r2SCAN gives substitutional Cl on the O site in amorphous Ga-Zn-O (Ga:Zn = 5:1) (averaged over sites) (remark: a learned potential made the glass; not checked against measurements) a reaction energy of filling the O vacancy (negative if favourable) (from ½Cl2, charge 0 when empty and +1 when filled, Fermi level at the conduction band minimum) of -0.97 eV.
DD-PBE0 predicts that a single F-for-O substitution in an amorphous oxide with cation composition In:Ga:Zn = 2:3:1 (on the O site with neighbors Ga (1.88 Å), Ga (2.02 Å), Zn (2.12 Å) and In (2.22 Å) in the pristine host) (remark: a learned potential made the glass; not checked against measurements; one site in one model; includes a lasting rearrangement of the glass) has a reaction energy of filling the O vacancy (negative if favourable) (from ½F2, charge 0 when empty and +1 when filled, Fermi level at the conduction band minimum) of -4.69 eV.